We ran RPBE//rev-vdW-DF2 on SiCl<sub>2</sub>N(CH<sub>3</sub>)<sub>2</sub>* → N(CH<sub>3</sub>)<sub>2</sub>* + SiCl<sub>2</sub>* on Si-terminated tetragonal MoSi<sub>2</sub>(112) (remark: not checked against measurements) and found that its reaction energy with each species adsorbed separately is -0.16 eV. When the reaction O-H* + hexyne → O-(hexyne·H)* (hexyne = 3-hexyne) on TiN(111) + 1 ML O (next-layer N sites) + 1/3 ML H (on O) (0.93 nm² cell) is calculated with RPBE//r2SCAN+rVV10 (remark: r2SCAN+rVV10 missed its lab check on barriers; a higher saddle may lie on the way; its electronic state is in doubt), the energy barrier with respect to the adsorbed state is 0.92 eV and the apparent barrier (transition state vs. separated reactants) is 1.01 eV.